{"formula": "Ru", "sg": "P6₃/mmc, hexagonal", "case": "F-H complex (off-center substitutional F at the Ru site, interstitial H), 96-site supercell, 2.04 Å apart, sharing no host neighbours, F beside 4 Ru, H beside 3 Ru", "xc": "RPBE on rescaled r2SCAN geometries", "remark": "not checked against measurements; may include binding to the vacancy beside F; the interaction reaches far, so further shells and periodic images may matter", "binding energy (positive for attraction) [eV]": 0.256}